Calculated properties

rhombohedral YNiAl4Si2 (space group R-3m) by PBEsol (remark: without LO-TO splitting) → highest-frequency Γ mode without LO–TO splitting 368 1/cm
trigonal BaGe4O9 (space group P321), biaxially strained by -1.6% in the (11-20) plane by r2SCAN (remark: without LO-TO splitting) → highest-frequency Γ mode without LO–TO splitting 921 1/cm
tetragonal Ag8Fe (space group I4/mmm) by r2SCAN (remark: not the ground state; doubtful: the run may have ended in a false, metastable or unconverged electronic or spin state; without LO-TO splitting) → highest-frequency Γ mode without LO–TO splitting 159 1/cm
rhombohedral Sn7SSe5Te (space group R3m) by PET-OMAD-S (machine-learned potential) (remark: without LO-TO splitting) → highest-frequency Γ mode without LO–TO splitting 191 1/cm
tetragonal Sr5Pt2Sn (space group I4/mcm) by PBEsol (remark: without LO-TO splitting) → highest-frequency Γ mode without LO–TO splitting 146 1/cm
monoclinic Cu3HgZn (space group C2/c) by PET-OMat-S (machine-learned potential) (remark: without LO-TO splitting) → highest-frequency Γ mode without LO–TO splitting 197 1/cm
rhombohedral Pt2Cu3 (space group R-3m) by EAM (force field) (remark: without LO-TO splitting) → highest-frequency Γ mode without LO–TO splitting 255 1/cm
monoclinic Tl2HfCl4Br2 (space group C2/m) by PET-OMat-S (machine-learned potential) (remark: without LO-TO splitting) → highest-frequency Γ mode without LO–TO splitting 299 1/cm
triclinic C2H7N3O2 (space group P-1), at p = 2 GPa by PET-OMAD-S+D3(BJ) (machine-learned potential) (remark: without LO-TO splitting) → highest-frequency Γ mode without LO–TO splitting 3131 1/cm
orthorhombic ordered In0.5Ga0.25Al0.25Sb (space group Amm2) by PBEsol (remark: without LO-TO splitting) → highest-frequency Γ mode without LO–TO splitting 298 1/cm
orthorhombic Ca2PtAu (space group Amm2) by CHGNet 0.3.0 (machine-learned potential) (remark: without LO-TO splitting) → highest-frequency Γ mode without LO–TO splitting 157 1/cm
C34H20F4O2 (space group P-1) by PET-MAD-S 1.6+D3(BJ) (machine-learned potential) (remark: without LO-TO splitting) → highest-frequency Γ mode without LO–TO splitting 3234 1/cm
tetragonal Mn5Pt4Au (space group P4/mmm) by PBEsol (remark: not the ground state; without LO-TO splitting) → highest-frequency Γ mode without LO–TO splitting 261 1/cm
In2GaP2As (space group Cm) by PBEsol (remark: without LO-TO splitting) → highest-frequency Γ mode without LO–TO splitting 349 1/cm
tetragonal WRu8 (space group I4/mmm) by PET-OMat-S (machine-learned potential) (remark: without LO-TO splitting) → highest-frequency Γ mode without LO–TO splitting 220 1/cm
hexagonal Y8Fe (space group P-62m) by SevenNet-l3i5 (machine-learned potential) (remark: without LO-TO splitting) → highest-frequency Γ mode without LO–TO splitting 153 1/cm